Simulation summary

Task: estimate the HSE06 result for an In(Al) center (next to 1 As and 3 Sb) in Al₄PAsSb₂ [No. 156] (substitution level 1/36) (remark: doubtful: it includes the strain energy of another functional's geometry).
Answer: energy of substitution 0.56 eV

Task: estimate the PBEsol result for BaPtGa [P213].
Answer: minimum optical phonon frequency ω_min at the Γ point (imaginary modes negative) 40.52 cm-1

Task: estimate the PBEsol result for the (001) surface of Pd₅Se₄ [No. 14] (thickness t = 10.8 Å).
Answer: calculated band gap 0.00 eV

Q: What does WC give for Hf2ZrN4 [Cmcm] (remark: doubtful: it includes the strain energy of another functional's geometry)?
A: The formation energy is -1.73 eV/atom.

Task: estimate the HISS+SOC result for the (100) surface of Ba₂LaRh [No. 129] (thickness t = 10.2 Å).
Answer: work function Φ 2.39 eV

Experiment gives undoped HfO2 (phase not stated) a band gap of 5.5 eV (bulk).
Task: estimate the PBEsol result for Pb substituting for Hf in cotunnite HfO2 [Pnma] (1 in 8).
Answer: calculated largest energy gap near the Fermi level 1.538 eV and calculated electronic gap between occupied and empty levels 1.538 eV

Task: estimate the PBEsol result for a La(Y) center in a sheet of YI₃ (substitution level 1/8).
Answer: energy of substitution -0.20 eV

Q: What does LDA give for a neutral Sn vacancy in SnSi9 [I-4] (40-atom cell, Sn-rich) (remark: doubtful: it includes the strain energy of another functional's geometry)?
A: The formation energy E_f is 3.91 eV.

Task: estimate the r2SCAN+D3(BJ)-ATM result for N substituting for O (next to 2 As and 1 Ru) in RuAsO4 [I41md] (1 in 16).
Answer: energy of substitution 2.55 eV

Q: What does HSE06 give for the (112̄0) surface of beta-Ta₂N (thickness t = 5.3 Å)?
A: The electronic DOS in a window of about ±0.2 eV centered on the Fermi energy is 0.664 states/eV per atom.

Q: What does PBEsol give for the (001) surface of Ti₃Nb₂C₄ [No. 12] (thickness t = 6.5 Å)?
A: The work function Φ is 3.50 eV.

Task: estimate the r2SCAN result for the (001) surface of lacunar spinel V₄GaSe₈ [No. 216] (thickness t = 5.0 Å) (remark: doubtful).
Answer: conduction band minimum below the vacuum level 4.86 eV

Task: estimate the r2SCAN+rVV10+SOC result for HfFeCoGa [No. 216].
Answer: electronic DOS in a window of about ±0.4 eV centered on the Fermi energy 0.286 states/eV per atom

Q: What does r2SCAN give for the (010) surface of Mg2ZnO3 [Ama2] (4.0 Å film)?
A: The conduction band minimum below the vacuum level is 3.10 eV.

Task: estimate the PBEsol result for WSnS₃Se [No. 44].
Answer: elastic Debye temperature θD 234.6 K

Q: What does HSE06 give for the (001) surface of BaTiS4 [C2/c] (11.1 Å film)?
A: The calculated smallest valence-to-conduction band gap at the same k-point is 2.287 eV.

Q: What does LAK give for a Zr(Sc) center in B2 ScRu [No. 221] (substitution level 1/16)?
A: The electronic DOS in a window of about ±0.4 eV centered on the Fermi energy is 0.791 states/eV per atom.

Q: What does SOGGA give for the (101̄0) surface of Ca₂Pd₆Ge₃ [No. 189] (thickness t = 12.6 Å)?
A: The electronic DOS in a window of about ±0.2 eV centered on the Fermi energy is 0.470 states/eV per atom.

Task: estimate the PBEsol result for the (100) surface of LaPtGa₂Al [No. 44] (thickness t = 12.8 Å).
Answer: surface energy γ 1.39 J/m2

Q: What does r2SCAN give for the (100) surface of MgCd₂Hg₂Se₅ [No. 119] (thickness t = 6.5 Å)?
A: The ionization potential (IP) is 5.61 eV.

Q: What does r2SCAN give for a P(Si) center (site 10 of 11) in Sn₃Si₁₁C₂ [No. 156] (x_P = 2.27%) (remark: doubtful: the cells may differ in a second way, such as a distortion that only some of them made, so their differences needn't come from the stated change)?
A: The electronic DOS in a window of about ±0.4 eV centered on the Fermi energy is 0.129 states/eV per atom.

Q: What does SevenNet-l3i5 (machine-learned potential) give for IrRhCo₁₀Ni₂ [No. 6]?
A: The Hill-averaged shear modulus GH is 75.90 GPa, the Hill-averaged Young's modulus is 201.9 GPa, the highest phonon frequency at q = 0 for the cell used in the calculation is 314.9 cm-1, the mixing enthalpy with respect to R3m RhCo₅Ni and R3m IrCo₅Ni is -6.076 meV/atom, the Hill-averaged Poisson ratio is 0.330 and the polycrystalline longitudinal sound velocity is 5.400 km/s.

Q: What does r2SCAN give for the (100) surface of Sc5SiSe4 [I4/m] (4.3 Å film)?
A: The surface energy γ is 0.96 J/m2.

Q: What does MS1 give for the (101) surface of Cs3Au2Br [P4/mmm] (8.0 Å film)?
A: The ionization potential (IP) is 2.86 eV.

Q: What does HSE06 give for an In(Ga) center in BaGa₂B₂O₇ [No. 63] (substitution level 1/4)?
A: The length of lattice vector a is 11.94 Å, the unit-cell parameter b is 8.712 Å, the unit cell dimension c is 5.950 Å, the mean dopant-site bond length (CN = 4) is 2.037 Å and the per-atom volume change ΔV/V0 is 3.351 %.

Q: What does HISS give for a La(Ca) center in CaY₂ZrAs₄ [No. 10] (substitution level 1/4)?
A: The electronic DOS in a window of about ±0.4 eV centered on the Fermi energy is 0.105 states/eV per atom.

Q: What does r2SCAN give for Ca2MgPt4Sn3 [P-4m2]?
A: The electronic DOS in a window of about ±0.4 eV centered on the Fermi energy is 0.483 states/eV per atom.

Task: estimate the SevenNet-l3i5 (machine-learned potential) result for the (010) surface of TiVO₄ [No. 11] (thickness t = 11.0 Å).
Answer: surface energy γ 0.42 J/m2

Q: What does HSE06 give for a (112̄0) thin film of TiAgIn (thickness ≈ 9 Å, Mg substituted for the outermost Ag) (remark: doubtful)?
A: The work function Φ is 3.88 eV.

Q: What does PBEsol give for Fr₂TlAlF₆ [No. 225]?
A: The formation energy is -2.91 eV/atom.

Task: estimate the HSE06 result for MgCd₃Po₄ [No. 121].
Answer: calculated largest energy gap near the Fermi level 0.580 eV and calculated electronic gap between occupied and empty levels 0.580 eV

Task: estimate the r2SCAN result for SrMgPd₂Ga [No. 119].
Answer: mean atomic volume 20.9 Å³/atom